Simulation summary

compound	space group	system	theory	remark	result
wurtzite AlN	P63mc	Os on Al's site, charge +1	r2SCAN	such values missed their lab check, which had only other elements	initial-state Al 2p core-level binding-energy shift relative to the perfect crystal, averaged over 3 atoms 2.9 Å from the defect center 0.56 eV; initial-state Al 2p core-level binding-energy shift relative to the perfect crystal, averaged over 6 atoms 3.2 Å from the defect center 0.52 eV; initial-state ΔBE(Al 2p) vs. defect-free crystal (single atom at r = 3.3 Å from defect center) 0.43 eV; initial-state ΔBE(Al 2p) vs. defect-free crystal (single atom at r = 4.7 Å from defect center) 0.72 eV
alpha-Al2O3	-	C–C complex (C_O–C_O), net charge -2 e	r2SCAN	such values missed their lab check, which had only other elements	initial-state ΔBE(Al 2p) vs. defect-free crystal (single atom at r = 3.1 Å from defect center) -0.66 eV
rhombohedral AlLaO3	R-3c, No. 167	vacancy–vacancy complex (Vac_O–Vac_Al), net charge -1 e	r2SCAN	such values missed their lab check, which had only other elements	initial-state ΔBE(Al 2p) vs. defect-free crystal (single atom at r = 3.9 Å from defect center) -0.38 eV; initial-state ΔBE(Al 2p) vs. defect-free crystal (single atom at r = 4.0 Å from defect center) -0.37 eV; initial-state ΔBE(Al 2p) vs. defect-free crystal (single atom at r = 4.8 Å from defect center) -0.42 eV